First-principles data

r²SCAN with spin–orbit coupling run on Li2CeTeO6 (space group R-3) finished: valence-band spin splitting = 0.00 meV, linear spin-splitting coefficient for holes = 0.00 eV Å, conduction band spin-splitting energy = 0.00 meV, spin-splitting coefficient α for conduction electrons = 0.00 eV Å
r²SCAN with spin–orbit coupling run on tetragonal barium tetrafluorostannate finished: valence-band spin splitting = 0.00 meV, linear spin-splitting coefficient for holes = 0.00 eV Å, conduction band spin-splitting energy = 0.00 meV, spin-splitting coefficient α for conduction electrons = 0.00 eV Å
r²SCAN with spin–orbit coupling run on GaMgRbF₆ (space group Imma, No. 74) finished: valence-band spin splitting = 0.00 meV, linear spin-splitting coefficient for holes = 0.00 eV Å, conduction band spin-splitting energy = 0.00 meV, spin-splitting coefficient α for conduction electrons = 0.00 eV Å
r²SCAN with spin–orbit coupling run on BiPbAgCl₆ (space group P3̄1c, No. 163) finished: valence-band spin splitting = 0.00 meV, linear spin-splitting coefficient for holes = 0.00 eV Å, conduction band spin-splitting energy = 0.00 meV, spin-splitting coefficient α for conduction electrons = 0.00 eV Å
r²SCAN with spin–orbit coupling run on C17H11N3O3 (space group P21) finished: valence-band spin splitting = 0.00 meV, conduction band spin-splitting energy = 0.00 meV
r²SCAN with spin–orbit coupling run on plumboselite (Pb₃O₅Se) finished: valence-band spin splitting = 0.00 meV, conduction band spin-splitting energy = 0.00 meV, spin-splitting coefficient α for conduction electrons = 0.06 eV Å
r²SCAN with spin–orbit coupling run on ordered W₀.₅Mo₀.₅S₂ (space group P3̄m1, No. 164) finished: valence-band spin splitting = 0.00 meV, linear spin-splitting coefficient for holes = 0.00 eV Å, conduction band spin-splitting energy = 0.00 meV, spin-splitting coefficient α for conduction electrons = 0.00 eV Å
r²SCAN with spin–orbit coupling run on Na₂CsP (space group Pmmn, No. 59) finished: valence-band spin splitting = 0.00 meV, linear spin-splitting coefficient for holes = 0.00 eV Å, conduction band spin-splitting energy = 0.00 meV, spin-splitting coefficient α for conduction electrons = 0.00 eV Å
r²SCAN with spin–orbit coupling run on Cs₆Po₂Se (space group Immm, No. 71) finished: valence-band spin splitting = 0.00 meV, linear spin-splitting coefficient for holes = 0.00 eV Å, conduction band spin-splitting energy = 0.00 meV, spin-splitting coefficient α for conduction electrons = 0.00 eV Å
r²SCAN with spin–orbit coupling run on InHgTeI (space group P3m1, No. 156) finished: valence-band spin splitting = 65 meV, linear spin-splitting coefficient for holes = 0.69 eV Å, conduction band spin-splitting energy = 27 meV, spin-splitting coefficient α for conduction electrons = 0.87 eV Å
r²SCAN with spin–orbit coupling run on HfCu₂TeSe₂ (space group C2/m, No. 12) finished: valence-band spin splitting = 0.00 meV, linear spin-splitting coefficient for holes = 0.00 eV Å, conduction band spin-splitting energy = 0.00 meV, spin-splitting coefficient α for conduction electrons = 0.00 eV Å
r²SCAN with spin–orbit coupling run on La₄As₂O₄S₅ (space group P1, No. 1) finished: valence-band spin splitting = 10 meV, conduction band spin-splitting energy = 22 meV, spin-splitting coefficient α for conduction electrons = 0.10 eV Å
r²SCAN with spin–orbit coupling run on RaAlBO₃F₂ (space group P6̄2c, No. 190) finished: valence-band spin splitting = 9 meV, conduction band spin-splitting energy = 0.00 meV
r²SCAN with spin–orbit coupling run on C₁₅H₁₁Br₂CuN₂O (space group P1̄, No. 2) finished: valence-band spin splitting = 0.00 meV, linear spin-splitting coefficient for holes = 0.00 eV Å, conduction band spin-splitting energy = 0.00 meV, spin-splitting coefficient α for conduction electrons = 0.00 eV Å
r²SCAN with spin–orbit coupling run on C₁₄H₃₂N₂O₈P₂ (space group P1̄, No. 2) finished: valence-band spin splitting = 0.00 meV, linear spin-splitting coefficient for holes = 0.00 eV Å, conduction band spin-splitting energy = 0.00 meV, spin-splitting coefficient α for conduction electrons = 0.00 eV Å
r²SCAN with spin–orbit coupling run on CdHgCs₂Cl₆ (space group Fm3̄m, No. 225) finished: valence-band spin splitting = 0.00 meV, linear spin-splitting coefficient for holes = 0.00 eV Å, conduction band spin-splitting energy = 0.00 meV, spin-splitting coefficient α for conduction electrons = 0.00 eV Å
r²SCAN with spin–orbit coupling run on SrRbH₂F (space group P4/mmm, No. 123) finished: valence-band spin splitting = 0.00 meV, linear spin-splitting coefficient for holes = 0.00 eV Å, conduction band spin-splitting energy = 0.00 meV, spin-splitting coefficient α for conduction electrons = 0.00 eV Å
r²SCAN with spin–orbit coupling run on VGa₃O₇ (space group R3m, No. 160) finished: valence-band spin splitting = 0.00 meV, conduction band spin-splitting energy = 0.00 meV
r²SCAN with spin–orbit coupling run on ordered Hg₀.₂₅Cd₀.₇₅Br₂ (space group R3̄m, No. 166) finished: valence-band spin splitting = 0.00 meV, linear spin-splitting coefficient for holes = 0.00 eV Å, conduction band spin-splitting energy = 0.00 meV, spin-splitting coefficient α for conduction electrons = 0.00 eV Å
r²SCAN with spin–orbit coupling run on Ag2PdCl2F2 (space group Cmce) finished: valence-band spin splitting = 0.00 meV, linear spin-splitting coefficient for holes = 0.00 eV Å, conduction band spin-splitting energy = 0.00 meV, spin-splitting coefficient α for conduction electrons = 0.00 eV Å
r²SCAN with spin–orbit coupling run on C₈H₈BrClO (space group P2₁/c, No. 14) finished: valence-band spin splitting = 0.00 meV, linear spin-splitting coefficient for holes = 0.00 eV Å, conduction band spin-splitting energy = 0.00 meV, spin-splitting coefficient α for conduction electrons = 0.00 eV Å
r²SCAN with spin–orbit coupling run on C₁₇H₁₇NO₃ (space group P2₁/m, No. 11) finished: valence-band spin splitting = 0.00 meV, linear spin-splitting coefficient for holes = 0.00 eV Å, conduction band spin-splitting energy = 0.00 meV, spin-splitting coefficient α for conduction electrons = 0.00 eV Å
r²SCAN with spin–orbit coupling run on C₂₂H₁₂F₈N₆NiO₂ (space group P1̄, No. 2) finished: valence-band spin splitting = 0.00 meV, linear spin-splitting coefficient for holes = 0.00 eV Å, conduction band spin-splitting energy = 0.00 meV, spin-splitting coefficient α for conduction electrons = 0.00 eV Å
r²SCAN with spin–orbit coupling run on PbRa₂F₆ (space group Immm, No. 71) finished: valence-band spin splitting = 0.00 meV, linear spin-splitting coefficient for holes = 0.00 eV Å, conduction band spin-splitting energy = 0.00 meV, spin-splitting coefficient α for conduction electrons = 0.00 eV Å